Simulation summary

crystal; symmetry; case; method; result; measured
CsBiFe2O5; P2/c, No. 13; -; r2SCAN+U; "maximum local magnetic moment 3.67 Bohr magnetons; magnetic polarization J 0.00 T; E(lowest non-FM order) − E(FM) -274 meV per magnetic atom"; -
UTaN2; P63/mmc, No. 194; spin-unpolarized; DFT (r2SCAN); ΔHf -1.30 eV/atom; -
NaTl2VO4; P21/m, No. 11; -; r2SCAN+rVV10; ΔHf -1.92 eV/atom; -
SmNi2Ge2; I4/mmm; -; DFT (PBE); "shear modulus 49.6 GPa; tensile modulus 130 GPa"; -
KOsO4Cl; F-43m; -; an optimally tuned hybrid with spin-orbit coupling; theoretical band gap Eg 4.60 eV; -
CsGeIO6; P312; -; DFT (PBE); magnetic moment per atom 0.00 μB/atom; -
manganese(II,III) oxide; I41/a, No. 88; -; DFT (PBE); "maximum local magnetic moment 3.73 Bohr magnetons; magnetic polarization J 0.45 T; E(lowest non-FM order) − E(FM) -113 meV per magnetic atom"; "Mn3O4 (body-centred tetragonal, I41/amd): saturation magnetisation = 0.274 T (0 K); Mn3O4 (hausmannite, I41/amd): ordered moment = 3.17 μB (for Mn, 29 K, octahedral B' site)"
Pt2ZrIn; P63/mmc, No. 194; -; DFT (r2SCAN); "mass density 13.21 g/cm^3; E_compound − E_competing phases 10 meV per atom; cohesive energy (E_coh) 5.82 eV/atom; density of states at the Fermi energy 0.52 per eV per atom"; -
LaCu3Fe4O12; C2/m, No. 12; -; hybrid DFT (HSE06); "theoretical direct band gap 0.27 eV; mass density 6.19 g/cm^3"; -
LiLuO2; Pnnm, No. 58; -; hybrid DFT (HSE06); magnetic moment per atom 0.00 μB/atom; -
V3Os5Si; P3m1, No. 156; -; DFT (r2SCAN); "mass density 15.54 g/cm^3; E_compound − E_competing phases 71 meV per atom; cohesive energy (E_coh) 6.86 eV/atom; density of states at the Fermi energy 0.60 per eV per atom"; -
NaAgCrO4; I-4; -; DFT (PBE); magnetic moment per atom 0.00 μB/atom; -
La2MgCoO6; P21/c, No. 14; -; r2SCAN+U; ΔHf -2.88 eV/atom; -
MnCuP; F-43m, No. 216; -; r2SCAN linear response; paramagnetic Curie temperature θp from linear-response theory -1755 K; -
ArCr2CCl2; P-3m1, No. 164; -; r2SCAN+rVV10; "maximum local magnetic moment 2.39 Bohr magnetons; magnetic polarization J 0.00 T; E(lowest non-FM order) − E(FM) -372 meV per magnetic atom"; -
Li2AuTl; F-43m, No. 216; -; DFT (r2SCAN); magnetic moment per atom 0.00 μB/atom; -